First-principles data

Compound; System; Functional; Remark; Result
bare Rh(111); "I atom (in I3Ti; bonded to Ti, and to Rh of the surface) of reacted TiI4 (split into I3Ti (on Rh) and I (on Rh)), coverage 1.01 per nm²"; RPBE ΔSCF on r2SCAN+rVV10 geometries; "not checked against measurements; other products may be lower"; core-level I 3d5/2 binding-energy shift (relative to I bonded to Ti in gaseous titanium tetraiodide, after adding the adsorbate-free surface's work function) -1.57 eV
CHCHN adsorbed on Al-terminated Ni2Al3(10-11); -; r2SCAN+rVV10//rev-vdW-DF2; the same calculation in rev-vdW-DF2 missed its lab check; formation energy w.r.t. CH4(g) + NH3(g) + H2(g) 1.67 eV
O-deficient site (V_O) with 2 H added, close to the a-HfO2/a-Al2O3 interface; 0.1 Å into the amorphous Al2O3 from interface 1; TASK; "one site in one model; a metastable level in HSE06; the same calculation in HSE06 missed its lab check"; E(+1/0) − EV, with EV of amorphous HfO2 1.57 eV
bare InAs (110) substrate; Cl atom (bonded to In of the surface) of the adsorbed product of the step HfCl4 → HfCl3* + Cl*, coverage 0.64 per nm²; HSE06 ΔSCF on r2SCAN+rVV10 geometries; "its lab check passed, but had no case like this; the product may have lower forms"; Cl 2p3/2 binding energy (referenced to the vacuum level of the adsorbate-free surface, calibrated to one measured line) 202.35 eV
antipolar Pbca phase of HfO2 with Be substituted on 3.12% of the cation sites and 1.56% of the O sites vacant for charge compensation; clamped to the polar phase's (111) plane at -2% biaxial strain, in its own lowest orientation, one quasi-random Hf31BeO63 cell; PBEsol; not checked against measurements; film energy relative to the polar orthorhombic phase (Pca2_1) film -18.9 meV per formula unit
amorphous oxide with a metal composition of In:Ga:Zn = 1:4:1; "Ga atom (with a share of the trapped electrons; neighbours O at 1.96, 2.04, 2.07 and 2.17 Å; nearest metal Ga at 2.87 Å; 1.81 Å from the defect) at an O vacancy holding one H (charge -1; as H on metal; the missing O was bonded to 1 In and 2 Ga; nearest metals In at 1.8 Å, Ga at 1.8 Å, Ga at 2.4 Å, Ga at 3.2 Å and Ga at 3.3 Å)"; HSE06 ΔSCF on r2SCAN geometries; "not checked against measurements; a learned potential made the glass; metals trap two of the electrons, and in HSE06 such forms are almost never as stable as charge +1; without the cell's charged background, about 0.2 eV higher per unit of positive charge"; Ga 2p XPS binding energy shift vs. the mean over Ga atoms in the defect-free film -0.46 eV
amorphous In-Ga-Zn oxide (In:Ga:Zn = 1:1:4); "metal with a share of the trapped electrons at an O vacancy holding one H (charge -1; with two electrons trapped on metals)"; LAK on r2SCAN geometries; "such values missed their lab check, which had only other elements; a learned potential made the glass; most sites may ionize in a larger cell; some sites include a lasting rearrangement of the glass; most sites are probably less stable than at charge +1"; "mean absolute nuclear quadrupole coupling constant C_Q of indium-115 across 15 sites where that atom is indium 261 MHz; smallest absolute ¹¹⁵In quadrupole coupling constant C_Q among 15 sites where the atom is In 136 MHz; max. absolute ¹¹⁵In QCC (C_Q, 15 In sites) 467 MHz; site-to-site variation in the absolute ¹¹⁵In quadrupole coupling constant C_Q (1σ, 15 indium sites) 89 MHz; average magnitude of C_Q = e²qQ/h for ¹¹⁵In over the 5 sites with In–O coordination number 3 266 MHz; average magnitude of C_Q = e²qQ/h for ¹¹⁵In over the 7 sites with In–O coordination number 4 226 MHz"
(001) surface of SnF4; reaction Sn* + 4 F* + 4 HBr(g) → Sn vacancy + SnBr4(g) + 4 HF(g) at a top Sn atom (originally bonded to 6 F), 1.65 nm² cell; ωB97M-V//r2SCAN+rVV10; r2SCAN+rVV10 missed its lab check on which materials etch; overall energy of reaction per atom etched 2.05 eV